DFT results

With HSEsol, we obtain for Ga2BaGe2O8 (P21/c, no. 14) a calculated min. direct gap of 5.37 eV.